formula; symmetry; system; theory; result
ScTiN2; R-3m, rhombohedral; -; DFT-PBEsol; magnetization M 0.00 μB per atom
monoclinic ZnAs2(101); -; -; DFT-r2SCAN; specific surface energy 0.58 J/m^2
BaPbLa2Ga2O8; P2/m, monoclinic; -; DFT-r2SCAN; heat of formation -2.63 eV atom⁻¹
MgFeF4; Cmmm, orthorhombic; temperature: 300; r2SCAN+U; "four-phonon contribution to the total scattering rate of heat-carrying phonons at room temperature (BTE, r2SCAN+U) 13.4 %; phonon mean free path at 50% cumulative lattice thermal conductivity at room temperature (BTE, r2SCAN+U) 14.2 nm"